Calculated properties

Within RPBE on r2SCAN geometries, a recoiling O atom in InGaZnO4 (layered, Ga/Zn-ordered structure, axes b < a < c, bonded to 3 In and 1 Zn, 182-atom cell at 0 K, kicked along [-0.74 1 -0.52], 51° from pointing at a bonded neighbour, on a line that passes 0.7 Å from the Ga atom 3.8 Å ahead, one trajectory after a recoil of 17.2 eV) (remark: not checked against measurements; may be off, as a trajectory didn't conserve energy well; may depend on the k-points and the cell's size) is found to have a maximum potential energy along the trajectory relative to the perfect crystal of 11.77 eV. Within HSE06 on r2SCAN geometries, a struck W lattice atom in WS2 (tungsten(IV) sulfide) (2H stacking, PKA with 6 bonded S, 150-atom cell, 0 K, lattice from r2SCAN+rVV10, launched along [-1 0.73 0.27 -0.02] (55° from a bonded neighbour), path 0.8 Å from the W atom 3.1 Å in front, one trajectory with 51.4 eV recoil energy) (remark: not checked against measurements) is found to have a maximum potential energy along the trajectory relative to the perfect crystal of 40.45 eV.